{"formula": "diamond cubic Si", "sg": "Fd-3m", "case": "Al on Si's site next to Au on Si's site, charge -1, spin 1/2, about Cs symmetry", "xc": "DD-PBE0 on HSE06 geometries", "spin population summed over all Al atoms [electrons]": 0.01, "spin population summed over all Au atoms [electrons]": 0.16, "spin population summed over all Si atoms [electrons]": 0.83}
{"formula": "the gas-phase reaction AsH2(SiMe3) → AsH2 + SiMe3", "xc": "CCSD(T)//PBE0-D3(BJ)", "BDE at 298 K [kJ mol⁻¹]": 289.0}
{"formula": "low-density a-InGaZnO4 model with ρ = 4.75 g·cm⁻³", "case": "O atom (neighbours Zn at 1.90 Å (which has 4 O), In at 2.07 Å (5 O), In at 2.08 Å (4 O); 2.48 Å from the defect) at an O vacancy holding two H (charge +1; as two H on metals; the missing O was bonded to 2 In and 1 Ga; nearest metals Ga at 1.7 Å, In at 2.0 Å, In at 2.4 Å, Ga at 3.3 Å and Zn at 3.9 Å)", "xc": "DFT (r2SCAN)", "remark": "a learned potential made the glass; the structure isn't a minimum in HSE06; this form is never the stable one in HSE06", "isotropic hyperfine interaction constant of the ¹⁷O nucleus [MHz]": -37.2, "principal value of A(¹⁷O) with the smallest magnitude [MHz]": -28.1, "oxygen-17 principal hyperfine parameter A of intermediate magnitude [MHz]": -28.9, "largest-magnitude principal value of the ¹⁷O hyperfine tensor [MHz]": -54.5}
{"formula": "Ge", "sg": "Fd-3m, cubic", "case": "sheared along [11-2] on the (111) plane with hydrostatic pressure held at 8 GPa, remaining stresses relaxed, stress and strain referenced to the hydrostatically compressed crystal", "xc": "DFT (r2SCAN)", "bond length d of the most stretched Ge–Ge pair at a shear strain of 0% [Å]": 2.387, "bond length d of the most stretched Ge–Ge pair at a shear strain of 1.4% [Å]": 2.389, "bond length d of the most stretched Ge–Ge pair at a shear strain of 3.5% [Å]": 2.393, "bond length d of the most stretched Ge–Ge pair at a shear strain of 7% [Å]": 2.400, "bond length d of the most stretched Ge–Ge pair at a shear strain of 10.5% [Å]": 2.405, "bond length d of the most stretched Ge–Ge pair at a shear strain of 14% [Å]": 2.410}
{"formula": "OH-terminated α-cristobalite SiO2(101), 4.9 single SiOH/nm²", "case": "reaction O-TaCl4* + H2O → O-TaCl3(OH)* + HCl (co-reactant's ligand exchange; following O-H* + TaCl5 → O-TaCl4* + HCl; the grafted Ta is bonded to one O and one OH of the surface), 1.63 nm² slab cell", "xc": "r²SCAN+rVV10", "lower bound on the magnitude of the imaginary frequency at the transition state [cm-1]": 46}
{"formula": "gaseous MoMe", "case": "name: methylmolybdenum", "xc": "ωB97M-V//ωB97X-D3(BJ)", "ΔE for cation relaxation from the neutral equilibrium structure [eV]": -0.03, "E(anion, optimized) − E(anion, neutral geometry) [eV]": 0.00}
{"formula": "gas-phase reaction HfCl3(OEt) → HfCl2(OEt) + Cl", "xc": "ωB97M(2)//PBE0-D3(BJ)", "remark": "not checked against measurements", "BDE at 298 K [kJ mol⁻¹]": 509.4}
{"formula": "amorphous SiOₓ with x = 1.5 (modelled as Si44O66)", "case": "reaction Si-Si + HF → Si-F + H-Si of one molecule with one Si-Si bond, at one 2.32 Å bond picked as typical, with the attacked Si bonded to 3 O and 1 Si, and the leaving Si to 2 O and 2 Si at angles of 97°, 109° and 130° to the bond", "xc": "PBE0-D3(BJ) on r²SCAN+rVV10 geometries", "remark": "the glass is a bond-switching model; the highest of 2 saddles; leaves out any barrier to the bond's final parting; a higher saddle may lie on the way", "calculated HOMO–LUMO gap of the transition-state cell at Γ [eV]": 4.16}
{"formula": "zinc-blende InP", "case": "Co_In, 1 × 10^20 defects per cm^3, each with charge -1 and 3 unpaired electrons, no phonon scattering by free carriers", "xc": "PBEsol (partly with r²SCAN force constants) + T-matrix and Boltzmann transport", "remark": "the same calculation in r2SCAN missed its lab check on dopants that give free carriers; leaves out scattering by the defect's spin or reorientation", "lattice thermal conductivity at room temperature with defect scattering from the mass difference only [W m⁻¹ K⁻¹]": 35.3}
{"formula": "Si-Ge bond breaking by F⁻(aq) in SiGe modeled as a Si(GeH3)2(OH)-GeH3 cluster", "case": "3 additional explicit water molecules, 1 M etchant, associative mechanism", "xc": "PBE0-D3(BJ)/SMD//B3LYP-D4", "remark": "this method missed its lab check; ωB97M-V's barriers for Ge and SiGe are far above those from measured etch rates", "free energy of activation ΔG_act (25 °C, max. rise from reactants or any prior minimum) [kJ mol⁻¹]": 53.8, "per-bond log10 TST rate (rate in s⁻¹) for 1 M etchant at T = 25 °C": 3.4}
{"formula": "Si3H8(a) → SiH3SiHSiH3(a) + H(a) on the Si-terminated (112) face of the tetragonal polymorph of MoSi2", "xc": "optB88-vdW//rev-vdW-DF2", "remark": "the same calculation in rev-vdW-DF2 missed its lab check", "activation energy (E_a) relative to the adsorbed reactant state [eV]": 0.46, "apparent activation barrier, referenced to the gas-phase reactant [eV]": -0.18}
{"formula": "gas-phase reaction AlH2(SiMe3) → AlH2 + SiMe3", "xc": "a collision-limit estimate on ωB97M-V//PBE0-D3(BJ)", "remark": "not checked against measurements", "upper limit of log10 k∞ (k∞ in s⁻¹) at 200 °C": -14.7, "upper limit of log10 k∞ (k∞ in s⁻¹) at 300 °C": -9.1, "upper limit of log10 k∞ (k∞ in s⁻¹) at 400 °C": -5.2}